Calculated properties

1. Zr₅HfP₆ in C2/m, Ti_Zr center (site 3 of 3), sublattice concentration 1/15: GGA-PBEsol ΔE_sub 0.68 eV
2. Pd₃Tl₂Se₄ in Fmmm, In_Tl center, sublattice concentration 1/8: PET-OMat-S (machine-learned potential) ΔE_sub 0.36 eV
3. TlAuSb in Pna2₁, In_Tl center (site 2 of 2), sublattice concentration 1/8: r²SCAN ΔE_sub -0.10 eV
4. SnInSb in P3m1, Zn_In center, sublattice concentration 1/9: r²SCAN (remark: doubtful) ΔE_sub 0.45 eV